First-principles data

compound	symmetry	system	method	median mean free path of heat-carrying phonons [nm]	median vg (heat carriers) [km s⁻¹]	median lifetime of heat-carrying phonons [ps]
orthorhombic strontium thioaluminate (SrAl2S4)	Fddd	calculated at 300 K	r2SCAN	52	2.8	17